With DFT-PBEsol, we obtain for a (010) surface slab of AgLa₂Si (thickness: approx. 9 Å, indexing: ordered cell) a unit-cell parameter a of 6.186 Å, a lattice constant b of 8.311 Å, an avg. NN distance r_NN of 2.877 Å and a thickness between the outermost atoms of 6.596 Å.
Calculations on aluminum-site tin in AlCu₃Te₄ (P-43m) (1 in every 4 substituted) with DFT-PBEsol (remark: doubtful) yield a substitution energy E_sub of 1.1 eV.
With optB88-vdW, we obtain for AlGa₂InIrCa (001) (Pmma) (14.2 Å thick film) a work function of 3.3 eV.
With TASK, we obtain for VCrTlI₆ (11-20) (P312) (3.5 Å thick film) a magnetization M of 0.7 Bohr magnetons per atom.
Calculations on a neutral germanium vacancy defect (site 2 of 3) in Sn₃Si₄Ge₇ (R3) (supercell size: 28 atoms) with r²SCANh (remark: doubtful: a label or description may not fit the structure that was computed) yield a total magnetization of the cell of 2 μB and a largest atomic spin magnetic moment of 0.177 μB.
Calculations on neutral interstitial carbon in Ga₂Au₂Sr (P4/nmm) (supercell size: 30 atoms) with DFT-r2SCAN yield an electronic DOS in a window of about ±0.4 eV centered on the Fermi energy of 0.373 states/eV per atom.
Calculations on iron-site ruthenium in Ir₇Fe (I4/mmm) (1 in every 4 substituted) with TM (remark: doubtful: it includes the strain energy of another functional's geometry) yield a substitution energy E_sub of 0.1 eV.
Calculations on ordered FeCoPd₂As₀.₅P₁.₅ (Fmm2) with OFR2 yield a calculated band gap of 0.0 eV.
Calculations on Li substituting for Ge in Cu2Sb-type MnAlGe (P4/nmm) (1 in 8) with DFT-HSE06 yield an electronic DOS in a window of about ±0.4 eV centered on the Fermi energy of 0.334 states/eV per atom, a near-E_F spin polarization of -31.08 %, a total magnetization of the cell of 25.22 μB and a largest atomic spin magnetic moment of 3.425 μB.
Calculations on ordered ZrBr₀.₅Cl₁.₅I₂ (P1) with r²SCAN0 (remark: doubtful: it includes the strain energy of another functional's geometry) yield a mixing enthalpy with respect to C2/c ZrBr₂I₂ and C2/c ZrCl₂I₂ of 0.417 meV atom⁻¹.
With DFT-r2SCAN, we obtain for SnIn₂Ag₇ (Cm) an electronic DOS in a window of about ±0.4 eV centered on the Fermi energy of 0.283 states/eV per atom.
With DFT-r2SCAN, we obtain for BiAgSb₂Te₄ (I4/mmm) a theoretical density of 7.286 g/cm3, an avg. NN distance r_NN of 3.060 Å, a unit-cell parameter a of 6.293 Å, a lattice constant c of 12.32 Å, a mean bond length at the Sb site for 6-fold coordination of 3.125 Å and a mean bond length at the Bi site for 6-fold coordination of 3.150 Å.